First-principles data

1. Al4YB [P6/mmm]: r2SCAN, from the optical spectrum plasma frequency of the conduction electrons 4.53 eV
2. PbCa2 [P6_3/mmc], wavelength: 300, thickness: 10: r2SCAN, from the optical spectrum plasma frequency of the conduction electrons 1.52 eV
3. HgLi3Se [P4/nmm]: r2SCAN+rVV10, from the optical spectrum plasma frequency of the conduction electrons 3.33 eV
4. MoOBr2 [C2/m]: r2SCAN, from the optical spectrum plasma frequency of the conduction electrons 3.38 eV
5. ReMgBa2O6 [Fm-3m]: r2SCAN, from the optical spectrum plasma frequency of the conduction electrons 1.44 eV
6. Sr2C6P [P-6m2]: r2SCAN+rVV10, from the optical spectrum plasma frequency of the conduction electrons 3.77 eV
7. PdBaO2 [P4/mmm]: r2SCAN, from the optical spectrum plasma frequency of the conduction electrons 2.89 eV
8. Zn2PtRh [Fm-3m]: r2SCAN, from the optical spectrum plasma frequency of the conduction electrons 6.03 eV